{"formula": "Cl interface diffusion at the Cu(111) ∥ α-Al2O3(0001) CSL interface (Al-terminated)", "case": "surface cell ratio 13:4, misorientation 13.9°, ε1 = -4.2% and ε2 = -4.2% in Al2O3", "xc": "r2SCAN meta-GGA", "remark": "this method missed its lab check; an idealized interface; metastable, as the host can rebuild around the defect; the cell's two interfaces act on each other across the thin layer", "Em(Cl_i) along [-101], interstitial or interstitialcy [eV]": 0.85, "Em(Cl_i) along [1-21], interstitial or interstitialcy [eV]": 0.85}